{"formula": "Br3I3Ti2", "sg": "Pm, #6", "case": "on the lattice of Zr2I3Br3", "xc": "LDA", "net spin moment [μB/atom]": 0.07}
{"formula": "MoNbSi4Ti2", "sg": "Pmm2, #25", "xc": "PET-OMAD-S (machine-learned potential)", "Hill shear modulus [GPa]": 68.05, "polycrystalline Young's modulus (Hill) [GPa]": 179.0, "Voigt-Reuss-Hill Poisson ratio ν_VRH": 0.315, "vL (polycrystal) [km/s]": 6.694, "transverse sound velocity vt of the polycrystalline aggregate [km/s]": 3.479, "elastic Debye temperature θD [K]": 473.7}
{"formula": "K2AuYCl6", "sg": "Fm-3m", "xc": "PBE", "reciprocal of the direction-averaged inverse hole effective mass [m_0]": 0.847}
{"formula": "Be2PtRu", "sg": "P4/mmm, #123", "case": "at 4 GPa", "xc": "PBEsol", "calculated band gap Eg [eV]": 0.00}
{"formula": "Ge6Si5Sn", "sg": "Pm, #6", "xc": "HSE06", "calculated band gap Eg [eV]": 0.91}
{"formula": "tellurium (Te)", "sg": "Pm-3m, #221", "case": "+1.5% shear strain between [110] and [001]", "xc": "PBE", "energy relative to the unstrained structure [meV per atom]": 0.164, "shearing stress (τ) [GPa]": 0.093}
{"formula": "iron chromite (FeCr2O4)", "sg": "Fd-3m, #227", "case": "+2% biaxial strain in the (001) plane", "xc": "PBE", "maximum site-projected spin moment [μ_B]": 3.421}
{"formula": "MoN2V", "sg": "P4/mmm, #123", "xc": "r2SCAN", "remark": "doubtful", "net spin moment [μB/atom]": 0.16}
{"formula": "MoN2Zr", "sg": "P-6m2, #187", "xc": "PET-OMAD-S (machine-learned potential)", "formation energy per atom [eV atom⁻¹]": -1.12}
{"formula": "CdHg2S2Te2Zn", "sg": "P3m1, #156", "case": "+1% biaxial strain in the (0001) plane", "xc": "LDA", "cell volume per atom [Å³/atom]": 27.6}
{"formula": "InGaAl2N4", "sg": "P3m1", "case": "+1% uniaxial strain along [0001]", "xc": "PET-MAD-S 1.6 (machine-learned potential)", "cell volume per atom [Å³/atom]": 11.9}
{"formula": "B4Ti3V", "sg": "Pm, #6", "case": "+1% biaxial strain in the (001) plane", "xc": "r2SCAN", "calculated band gap Eg [eV]": 0.00}
{"formula": "Sc2Se2Te", "sg": "R-3m, #166", "xc": "rev-vdW-DF2", "formation energy per atom [eV atom⁻¹]": -1.51}
{"formula": "AlAsP2Sb2", "sg": "P3m1, #156", "xc": "optB88-vdW", "remark": "doubtful: it relaxed to a cell whose proportions differ from the given one's by over 8%", "formation energy per atom [eV atom⁻¹]": -0.01}
{"formula": "zinc blende beryllium sulfide", "case": "-3% uniaxial strain along [001]", "xc": "PBEsol+D3(BJ)-ATM", "mean clamped-ion dielectric constant": 5.457, "orientationally averaged refractive index in the long-wavelength limit": 2.336, "refractive index difference ne − no": -0.028}
{"formula": "FeNa2O4V", "sg": "C2/m, #12", "xc": "PBE", "crystal density [g/cm^3]": 4.210, "average nearest-neighbor distance ⟨dNN⟩ [Å]": 2.083, "a [Å]": 10.96, "b lattice parameter [Å]": 3.044, "unit-cell edge length c [Å]": 5.200, "angle β between the conventional lattice vectors a and c [degrees]": 99.59}
{"formula": "MoO9Te2", "sg": "P4/mmm, #123", "case": "at 5 GPa", "xc": "PBE", "DOS within ~0.4 eV of EF [states/eV per atom]": 0.163}
{"formula": "Ge3Sn2", "sg": "R-3m, #166", "xc": "PBE", "a [Å]": 4.334, "unit-cell edge length c [Å]": 53.09, "crystal density [g/cm^3]": 5.253, "average nearest-neighbor distance ⟨dNN⟩ [Å]": 2.600, "distance from tin to the closest atom in its first coordination shell [Å]": 2.667, "longest Sn–X distance (X = first-shell neighbor) [Å]": 2.880}
{"formula": "Ge9Si", "sg": "I-4m2, #119", "case": "+0.75% shear strain between [100] and [001]", "xc": "Tersoff (force field)", "remark": "without LO-TO splitting", "maximum zone-center phonon frequency (no LO-TO splitting) [cm^-1]": 432}
{"formula": "CaF2", "sg": "Pmc21", "case": "+3.38% shear strain between [100] and [010]", "xc": "r2SCAN", "energy relative to the unstrained structure [meV per atom]": 0.645, "shearing stress (τ) [GPa]": 0.404}
{"formula": "CaCdIn10", "sg": "P6/mmm, #191", "xc": "PBE", "crystal density [g/cm^3]": 5.986, "average nearest-neighbor distance ⟨dNN⟩ [Å]": 3.239, "a [Å]": 6.258, "unit-cell edge length c [Å]": 10.64, "mean distance between the In site and its first-shell neighbors [Å]": 3.187}
{"formula": "WMoSe4", "case": "sheet", "xc": "MS2", "calculated direct band gap [eV]": 1.547}
{"formula": "CoNiRuSi6", "sg": "P3m1, #156", "case": "-1.5% uniaxial strain along [0001]", "xc": "PBE", "average transverse strain [%]": 0.511}
{"formula": "AlO3Ti", "sg": "R3c, #161", "case": "+3% uniaxial strain along [1-100]", "xc": "SevenNet-l3i5 (machine-learned potential)", "energy relative to the unstrained structure [meV per atom]": 5.818, "uniaxial stress (tension positive) [GPa]": 6.407}